Computed values

When rhombohedral Al1 As4 In4 Sb1 (space group R3m, no. 160) is calculated with PBEsol, the average volume per atom is 28.3 Å^3/atom.

We ran SevenNet-0 (machine-learned potential) on monoclinic Ga1 Nb1 Ni4 (space group C2/m, no. 12) (biaxial ε$_∥$ = -1%, (010) plane) and found that its average volume per atom is 12.4 Å^3/atom.

When trigonal Al1 In2 Sb3 (space group P3m1, no. 156) is calculated with LDA, the average volume per atom is 31.5 Å^3/atom.

We ran SOGGA on hexagonal O1 S2 W1 (space group P6/mmm, no. 191) and found that its average volume per atom is 22.5 Å^3/atom.

We ran vdW-DF-cx on IrPd2NiGe2 (space group P-4m2) and found that its average volume per atom is 14.6 Å^3/atom.

When rhombohedral O6 Ti1 Y2 Zn1 (space group R-3, no. 148) is calculated with PBEsol, the average volume per atom is 11.5 Å^3/atom.

When BaSnTe2 (space group R-3m) is calculated with r2SCAN, the average volume per atom is 38.3 Å^3/atom.

We ran r2SCAN on orthorhombic Ba1 Pd2 Zn2 (space group Fmmm, no. 69) and found that its average volume per atom is 21.2 Å^3/atom.

We ran PBEsol on tetragonal As2 Cu1 Ge1 (space group I-42d, no. 122) and found that its average volume per atom is 21.0 Å^3/atom.

When rhombohedral C2 Si1 Ti1 (space group R3m, no. 160) (uniaxial [0001] strain of -0.5%) is calculated with PET-OMat-S (machine-learned potential), the average volume per atom is 11.9 Å^3/atom.

When tetragonal Hf1 N2 Sr1 (space group P4/nmm, no. 129) is calculated with PET-OMat-S (machine-learned potential), the average volume per atom is 16.9 Å^3/atom.

When NiAu3In8 (space group Pm-3m) is calculated with vdW-DF-cx, the average volume per atom is 22.6 Å^3/atom.

When CaMg2P2 (space group P-3m1) (-2.4% uniaxial strain along [0001]) is calculated with B3PW91, the average volume per atom is 21.3 Å^3/atom.

When triclinic C4 F12 P2 (space group P-1, no. 2) (at 1 gigapascals) is calculated with rVV10, the average volume per atom is 12.5 Å^3/atom.

When tetragonal Al1 Ba1 Ga1 Se4 (space group P4/nbm, no. 125) is calculated with r2SCAN, the average volume per atom is 29.3 Å^3/atom.

When hexagonal Ag1 Au1 Na6 O2 (space group P-6m2, no. 187) is calculated with PBEsol, the average volume per atom is 22.1 Å^3/atom.